Calculated properties

Calculations on Ru solute at the Σ5(310)[001] STGB in bcc W (optimal segregation site, A = 0.79 nm² per solute atom) with r2SCAN yield a shortest Ru-W distance from the solute of 2.52 angstrom, a q_Bader of the Ru solute of -0.75 e and a Voronoi volume of the Ru solute of 16.5 Å3.